First-principles data

When the reaction InMe3 → C3H8In* + H* (by C-H scission, on the surface's metal atoms; InMe3 = trimethylindium) at a full inhibitor layer of butanethiol (bound by BuSH → C4H9S* + ½ H2; 5.6 per nm²), less one molecule per cell, on pristine (100) surface of TiN (1.78 nm² periodic slab model) is calculated with r2SCAN+rVV10 (remark: not checked against measurements; from a constrained structure, not a true saddle; its electronic state is in doubt; the reference layer relaxed to a lower form), the energy barrier with respect to the adsorbed state is 2.51 eV.

We ran r2SCAN+rVV10 on the reaction Si2H6 → SiH3* + SiH3* on a-HfO$_2$ slab with 6.7 surface OH per nm² (1.19 nm² periodic slab model) (remark: this method missed its lab check on barriers; one patch of a glass that a learned potential made; other bonds change too) and found that its energy barrier with respect to the adsorbed state is 0.74 eV and its apparent activation energy relative to the separated reactants is 0.13 eV.

We ran rev-vdW-DF2//r2SCAN+rVV10 on the reaction Ru(dmbd)(CO)3 → Ru(dmbd)(CO)2* + CO (Ru(dmbd)(CO)3 = tricarbonyl(2,3-dimethylbutadiene)ruthenium) on non-crystalline Si$_3$N$_4$ with areal densities of 4.3 F and 4.3 NH per square nanometre (1.16 nm² periodic slab model) (remark: r2SCAN+rVV10 missed its lab check on barriers; a higher saddle may lie on the way; an unconfirmed saddle; its edge-sharing tetrahedra may be unusually reactive; one patch of a glass that a learned potential made; the slab has a lower form) and found that its energy barrier with respect to the adsorbed state is 1.77 eV and its apparent activation energy relative to the separated reactants is 1.08 eV.

When the reaction Co(CO)2* + H2 → CoH(CO)2* + H* (with that H on an atom that held the fragment) on methylated amorphous SiO2 (a model of SiOCH), with 2.8 Si-CH3 and 1.4 OH per nm², carrying the product of O-H* + CoCp(CO)2 → O-Co(CO)2* + CpH (1.45 nm² cell) is calculated with ωB97M-V//r2SCAN+rVV10 (remark: not checked against measurements; one patch of a glass that a learned potential made; the slab may have a lower form), the energy barrier with respect to the adsorbed state is 0.56 eV.

We ran r2SCAN+rVV10 on the reaction Hf(OiPr)4 → HfC12H28O4(H)* (in which the surface's Si-H bond parts, with what it took from the surface in brackets; Hf(OiPr)4 = tetraisopropoxohafnium) on H-terminated Si(100)-(2×1), one H per surface dimer atom (2.36 nm² periodic slab model) (remark: this method missed its lab check on barriers) and found that its energy barrier with respect to the adsorbed state is 0.90 eV and its apparent activation energy relative to the separated reactants is 0.15 eV.